Simulation summary

DD-PBE0 on HSE06 geometries run on m-zirconium dioxide, La–La defect pair (LaZr–LaZr), charge -1, spin 1/2, about C1 symmetry, nucleus: O with 3 Zr at 2.05 to 2.18 Å, 2.84 Å from the atom with the most spin (remark: this charge is never the stable one) finished: ¹⁷O hyperfine coupling (Axx + Ayy + Azz)/3 = -5.71 MHz, axial component of the ¹⁷O hyperfine tensor, (A∥ − A_iso)/2 = -5.28 MHz, CQ(¹⁷O) = 1.22 MHz, net spin within the atom's Voronoi cell = 0.029 electrons
hybrid DFT (HSE06) run on ordered Hf0.5Zr0.5O2 (#7), Ga–Ga defect pair (GaHf–GaHf), polar orthorhombic phase, Hf and Zr in alternate (001) planes, charge -1, spin 1/2, about C1 symmetry, nucleus: O with 1 Ga at 1.90 Å, 1 Zr at 2.16 Å and 1 Hf at 2.23 Å, 2.88 Å from the atom with the most spin (remark: this charge is never the stable one) finished: ¹⁷O hyperfine coupling (Axx + Ayy + Azz)/3 = -5.24 MHz, axial component of the ¹⁷O hyperfine tensor, (A∥ − A_iso)/2 = -4.94 MHz, CQ(¹⁷O) = -4.07 MHz, η_EFG = 0.68, net spin within the atom's Voronoi cell = 0.026 electrons, spin-up minus spin-down s occupation in the atom's PAW sphere = 0.001 electrons
hybrid DFT (HSE06) run on θ-aluminum oxide, Ga–vacancy defect pair (GaAl–VAl), charge -2, spin 1/2, on the Al site with 4 O at a mean 1.77 Å and the Al site with 4 O at a mean 1.77 Å, about C1 symmetry, nucleus: O with 4 Al at 1.80 to 2.07 Å, 2.62 Å from the atom with the most spin finished: ¹⁷O hyperfine coupling (Axx + Ayy + Azz)/3 = -6.61 MHz, axial component of the ¹⁷O hyperfine tensor, (A∥ − A_iso)/2 = -5.70 MHz, CQ(¹⁷O) = -0.95 MHz, η_EFG = 0.76, net spin within the atom's Voronoi cell = 0.030 electrons, spin-up minus spin-down s occupation in the atom's PAW sphere = 0.001 electrons
DD-PBE0 on HSE06 geometries run on hafnia (HfO2) (#29), F–N defect pair (FO–NO), charge +1, spin 1/2, on the O site with 3 Hf at a mean 2.10 Å and the O site with 3 Hf at a mean 2.10 Å, about C1 symmetry, nucleus: O with 4 Hf at 2.12 to 2.24 Å, 2.79 Å from the atom with the most spin (remark: the electron may be partly the host's own) finished: ¹⁷O hyperfine coupling (Axx + Ayy + Azz)/3 = -9.37 MHz, axial component of the ¹⁷O hyperfine tensor, (A∥ − A_iso)/2 = -4.09 MHz, CQ(¹⁷O) = -1.54 MHz, net spin within the atom's Voronoi cell = 0.024 electrons
PBEsol on HSE06 geometries run on cubic yttria, Bi on the Y site (BiY), charge -3, spin 1/2, on the Y site with 6 O at a mean 2.28 Å, about C1 symmetry, nucleus: O with 3 Y at 2.10 to 2.27 Å, 3.2 Å from the atom with the most spin (remark: this charge is never the stable one) finished: ¹⁷O hyperfine coupling (Axx + Ayy + Azz)/3 = -7.80 MHz, axial component of the ¹⁷O hyperfine tensor, (A∥ − A_iso)/2 = -4.14 MHz, CQ(¹⁷O) = -1.26 MHz, net spin within the atom's Voronoi cell = 0.041 electrons
r²SCAN on HSE06 geometries run on zircon-type hafnium orthosilicate, Cu on the Hf site (CuHf), charge -1, spin 1, about C2v symmetry, nucleus: O with 1 Si at 1.63 Å, 1 Cu at 2.00 Å and 1 Hf at 2.14 Å, 2.0 Å from the atom with the most spin, mean of 2 alike (remark: in a test radical the isotropic part was over 25% off the all-electron value) finished: ¹⁷O hyperfine coupling (Axx + Ayy + Azz)/3 = -32.8 MHz, axial component of the ¹⁷O hyperfine tensor, (A∥ − A_iso)/2 = -19.5 MHz
PBEsol on HSE06 geometries run on hexagonal lanthana (#164), Co on the La site (CoLa), charge +3, spin 5/2, about Cs symmetry, nucleus: O with 1 Co at 1.79 Å and 3 La at 2.65 to 3.21 Å, 1.79 Å from the atom with the most spin (remark: a lower, rearranged state exists; not a gapped ground state in this method) finished: ¹⁷O hyperfine coupling (Axx + Ayy + Azz)/3 = -9.05 MHz, axial component of the ¹⁷O hyperfine tensor, (A∥ − A_iso)/2 = 3.13 MHz, CQ(¹⁷O) = 0.92 MHz, net spin within the atom's Voronoi cell = 0.404 electrons
hybrid DFT (HSE06) run on alpha-quartz GeO2 (P3121), N on O's site next to Y on Ge's site, charge 0, spin 1, about C1 symmetry, nucleus: O with 2 Ge at 1.74 Å, 3.03 Å from the atom with the most spin finished: ¹⁷O hyperfine coupling (Axx + Ayy + Azz)/3 = -4.12 MHz, axial component of the ¹⁷O hyperfine tensor, (A∥ − A_iso)/2 = -1.07 MHz, CQ(¹⁷O) = -7.64 MHz, η_EFG = 0.62, net spin within the atom's Voronoi cell = 0.012 electrons, spin-up minus spin-down s occupation in the atom's PAW sphere = 0.001 electrons
PBEsol on HSE06 geometries run on α-quartz silicon dioxide, B–Li defect pair (B_Si–Li_i), charge -1, spin 1/2, about C1 symmetry, nucleus: O with 2 Si at 1.60 to 1.70 Å, 1.7 Å from the atom with the most spin (remark: this charge is never the stable one) finished: ¹⁷O hyperfine coupling (Axx + Ayy + Azz)/3 = -121 MHz, axial component of the ¹⁷O hyperfine tensor, (A∥ − A_iso)/2 = -19.1 MHz, CQ(¹⁷O) = -4.17 MHz, net spin within the atom's Voronoi cell = 0.140 electrons